According to HSE06@PBE, ordered CdSn0.5Ge0.5O3 [#146] has a calculated band gap of 2.50 eV.